HSE06@PBE gives a sheet of SnGeBi4Te8 a calculated direct band gap of 1.278 eV.